First-principles data

Crystal & Symmetry & System & Functional & Remark & Result \\
\hline
BN & #216 & H-Mg pair ($\mathrm{H_{i}}$–$\mathrm{Mg_{B}}$), in its lowest form at each charge & DD-r2SCAN & not checked against measurements & P$_{min}$ (q = +1, E$_F$ at VBM), lowest principal value of the elastic dipole tensor P$_{ij}$ (P > 0 for expansion) 29.0 eV; median eigenvalue of P$_{ij}$ for q = +1 and E$_F$ = E$_v$ (positive = lattice expansion) 29.8 eV; largest elastic dipole eigenvalue at charge +1, Fermi energy at the valence-band maximum (positive if the lattice expands) 34.8 eV \\
HfO2 & Pca21 & Sr on Hf's site next to Y on Hf's site, in its lowest form at each charge & DD-r2SCAN & the pair may not be bound; not checked against measurements & P$_{min}$ (q = -3, E$_F$ at VBM), lowest principal value of the elastic dipole tensor P$_{ij}$ (P > 0 for expansion) 25.6 eV; median eigenvalue of P$_{ij}$ for q = -3 and E$_F$ = E$_v$ (positive = lattice expansion) 34.2 eV; largest elastic dipole eigenvalue at charge -3, Fermi energy at the valence-band maximum (positive if the lattice expands) 45.3 eV \\
zinc-blende ZnS & - & vacancy-Al pair ($\mathrm{V_{Zn}}$–$\mathrm{Al_{Zn}}$), in its lowest form at each charge & DD-r2SCAN & not checked against measurements & P$_{min}$ (q = -1, E$_F$ at VBM), lowest principal value of the elastic dipole tensor P$_{ij}$ (P > 0 for expansion) -4.7 eV; median eigenvalue of P$_{ij}$ for q = -1 and E$_F$ = E$_v$ (positive = lattice expansion) -4.6 eV; largest elastic dipole eigenvalue at charge -1, Fermi energy at the valence-band maximum (positive if the lattice expands) -4.0 eV \\
cubic CaF$_2$ & - & In at an interstitial site ($\mathrm{In_{i}}$), in the lowest form on its migration path & r2SCAN meta-GGA & depends on the cell's size; a rival form or path lies close; not checked against measurements & P$_{min}$ (q = +1, E$_F$ at VBM), lowest principal value of the elastic dipole tensor P$_{ij}$ (P > 0 for expansion) 16.5 eV; median eigenvalue of P$_{ij}$ for q = +1 and E$_F$ = E$_v$ (positive = lattice expansion) 16.5 eV; largest elastic dipole eigenvalue at charge +1, Fermi energy at the valence-band maximum (positive if the lattice expands) 18.8 eV \\
θ-Al$_2$O$_3$ & - & Zn at an interstitial site ($\mathrm{Zn_{i}}$), in the lowest form on its migration path & r2SCAN meta-GGA & not checked against measurements & P$_{min}$ (q = +2, E$_F$ at VBM), lowest principal value of the elastic dipole tensor P$_{ij}$ (P > 0 for expansion) 5.7 eV; median eigenvalue of P$_{ij}$ for q = +2 and E$_F$ = E$_v$ (positive = lattice expansion) 18.5 eV; largest elastic dipole eigenvalue at charge +2, Fermi energy at the valence-band maximum (positive if the lattice expands) 28.1 eV \\
GaP & - & Zn-O pair ($\mathrm{Zn_{Ga}}$–$\mathrm{O_{P}}$), in its lowest form at each charge & HSE06 hybrid DFT & not checked against measurements & lowest principal value of the force dipole tensor at defect charge q = 0 (positive when it dilates the crystal) -9.3 eV; median of the three elastic dipole tensor eigenvalues for the defect with charge 0 (positive when the crystal tends to expand) -9.3 eV; largest principal value of the elastic dipole tensor in charge state 0 (positive for lattice expansion) -1.2 eV \\
AlN & - & Hf-Ga pair ($\mathrm{Hf_{Al}}$–$\mathrm{Ga_{Al}}$), in its lowest form at each charge & r2SCAN meta-GGA & not checked against measurements & lowest principal value of the force dipole tensor at defect charge q = 0 (positive when it dilates the crystal) 14.1 eV; median of the three elastic dipole tensor eigenvalues for the defect with charge 0 (positive when the crystal tends to expand) 15.0 eV; largest principal value of the elastic dipole tensor in charge state 0 (positive for lattice expansion) 16.3 eV \\
beta-Si$_3$N$_4$ & - & Mg-Al pair ($\mathrm{Mg_{Si}}$–$\mathrm{Al_{Si}}$), in its lowest form at each charge & HSE06 hybrid DFT & the pair may not be bound; the supercell may bias an open shell's anisotropy; not checked against measurements & P$_{min}$ (q = -2, E$_F$ at VBM), lowest principal value of the elastic dipole tensor P$_{ij}$ (P > 0 for expansion) 18.2 eV; median eigenvalue of P$_{ij}$ for q = -2 and E$_F$ = E$_v$ (positive = lattice expansion) 26.0 eV; largest elastic dipole eigenvalue at charge -2, Fermi energy at the valence-band maximum (positive if the lattice expands) 26.9 eV \\
rutile SnO$_2$ & #136 & Ar at an interstitial site ($\mathrm{Ar_{i}}$), in the lowest form on its migration path & HSE06 hybrid DFT & not checked against measurements & lowest principal value of the force dipole tensor at defect charge q = 0 (positive when it dilates the crystal) 11.3 eV; median of the three elastic dipole tensor eigenvalues for the defect with charge 0 (positive when the crystal tends to expand) 18.4 eV; largest principal value of the elastic dipole tensor in charge state 0 (positive for lattice expansion) 18.4 eV \\
ZnO & - & Li-Li pair ($\mathrm{Li_{Zn}}$–$\mathrm{Li_{Zn}}$), in its lowest form at each charge & HSE06 hybrid DFT & the pair may not be bound; not checked against measurements & P$_{min}$ (q = -2, E$_F$ at VBM), lowest principal value of the elastic dipole tensor P$_{ij}$ (P > 0 for expansion) -5.6 eV; median eigenvalue of P$_{ij}$ for q = -2 and E$_F$ = E$_v$ (positive = lattice expansion) -5.4 eV; largest elastic dipole eigenvalue at charge -2, Fermi energy at the valence-band maximum (positive if the lattice expands) -4.6 eV \\
monoclinic ZrO2 & P21/c & Nb on Zr's site next to Si on Zr's site, in its lowest form at each charge & r2SCAN meta-GGA & the supercell may bias an open shell's anisotropy; not checked against measurements & lowest principal value of the force dipole tensor at defect charge q = 0 (positive when it dilates the crystal) -22.3 eV; median of the three elastic dipole tensor eigenvalues for the defect with charge 0 (positive when the crystal tends to expand) 3.2 eV; largest principal value of the elastic dipole tensor in charge state 0 (positive for lattice expansion) 4.7 eV \\
GaN & - & Fe-Ca pair ($\mathrm{Fe_{Ga}}$–$\mathrm{Ca_{Ga}}$), in its lowest form at each charge & DD-r2SCAN & not checked against measurements & P$_{min}$ (q = -1, E$_F$ at VBM), lowest principal value of the elastic dipole tensor P$_{ij}$ (P > 0 for expansion) 14.2 eV; median eigenvalue of P$_{ij}$ for q = -1 and E$_F$ = E$_v$ (positive = lattice expansion) 16.4 eV; largest elastic dipole eigenvalue at charge -1, Fermi energy at the valence-band maximum (positive if the lattice expands) 16.8 eV \\
Au & - & In-vacancy complex ($\mathrm{V_{Au}}$–$\mathrm{In_{Au}}$), in the lowest form on its migration path & r2SCAN meta-GGA & a rival form or path lies close; the same calculation in PBEsol missed its lab check & P$_{min}$, lowest principal value of the elastic dipole tensor P$_{ij}$ (P > 0 for expansion) -4.5 eV; intermediate eigenvalue of the elastic dipole tensor (positive for lattice expansion) -4.3 eV; highest principal component of the elastic dipole tensor, P$_{max}$ (positive for expansion of the host) -4.0 eV \\
α-quartz GeO$_2$ & - & K at an interstitial site ($\mathrm{K_{i}}$), in the lowest form on its migration path & r2SCAN meta-GGA & not checked against measurements & P$_{min}$ (q = +1, E$_F$ at VBM), lowest principal value of the elastic dipole tensor P$_{ij}$ (P > 0 for expansion) 2.5 eV; median eigenvalue of P$_{ij}$ for q = +1 and E$_F$ = E$_v$ (positive = lattice expansion) 5.8 eV; largest elastic dipole eigenvalue at charge +1, Fermi energy at the valence-band maximum (positive if the lattice expands) 14.7 eV \\
Si & - & Li-Pt pair ($\mathrm{Li_{i}}$–$\mathrm{Pt_{Si}}$), in its lowest form at each charge & r2SCAN meta-GGA & the spin is unsure & lowest principal value of the force dipole tensor at defect charge q = 0 (positive when it dilates the crystal) -3.5 eV; median of the three elastic dipole tensor eigenvalues for the defect with charge 0 (positive when the crystal tends to expand) 2.0 eV; largest principal value of the elastic dipole tensor in charge state 0 (positive for lattice expansion) 9.6 eV \\
zinc-blende GaAs & F-43m & N on As's site next to Sn on Ga's site, in its lowest form at each charge & DD-r2SCAN & - & lowest principal value of the force dipole tensor at defect charge q = 0 (positive when it dilates the crystal) -8.9 eV; median of the three elastic dipole tensor eigenvalues for the defect with charge 0 (positive when the crystal tends to expand) -8.9 eV; largest principal value of the elastic dipole tensor in charge state 0 (positive for lattice expansion) -1.1 eV \\